Simulation summary

[TASK] C on Si's site with added F near the interface of nitrided SiO2 on the polar faces of 4H-SiC, 0.7 Å into the 4H-SiC from interface 1, the Si face, (0001), of 4H-SiC against nitrided SiO2 (remark: one site in one model; the same calculation in HSE06 missed its lab check): (+1/-1) charge transition level above the VBM of 4H-SiC = 1.09 eV